Calculated properties

Within WC, PdAuSn₈ (space group C222, orthorhombic) (-1.5% biaxial strain in the (100) plane) (remark: doubtful) is found to have an electronic DOS in a window of about ±0.2 eV centered on the Fermi energy of 0.420 states/eV per atom.

Within DFT (PBE), MnP-type PtGe (+6.75% shear strain between [001] and [010]) is found to have an electronic DOS in a window of about ±0.2 eV centered on the Fermi energy of 0.276 states/eV per atom.